Simulation summary

r2SCAN+rVV10 run on (0001)-oriented α-quartz (SiO2) with 9.7 × 10¹⁴ geminal surface hydroxyls per cm², etch step (*O)2SiF2 + H2O(g) + H2O(g) → (*O)SiF2(OH) + *OH + H2O(g) (H2O breaking the Si-O back bond, with a second H2O as the proton's relay), lateral cell size: 1.44 nm² (remark: not checked against measurements) finished: energy of co-adsorption of both molecules prior to reaction (exothermic negative) = -1.28 eV, ΔE_rxn with reactants and products at infinite separation = -0.07 eV, ΔE_rxn (separated reactants → separated products, best site found) = -0.47 eV, reaction energy from separated reactants to adsorbed products = -0.73 eV